Simulation summary

According to DFT (r2SCAN), LaAuGe (P63mc) has a formation energy of -0.97 eV per atom.
At the DFT (r2SCAN) level, CoFeMo$_{2}$N$_{4}$ (P2$_{1}$/m, #11) shows a magnetization M of 0.00 Bohr magnetons per atom.
According to r2SCAN+U, NiFe5O8 (C2/m) has a magnetization M of 0.43 Bohr magnetons per atom.
According to r2SCAN+rVV10, zinc telluride (ZnTe) (P6$_{4}$22, #181) has a crystal density of 6.29 g/cc, an energy relative to the most stable decomposition products of 141 meV per atom and an atomisation energy per atom of 2.49 eV per atom. In the lab, ZnTe (F-43m) shows a cohesive energy of 2.25 eV per atom (298 K). In the lab, ZnTe (zincblende, F-43m) shows a density of 5.7 g/cm³.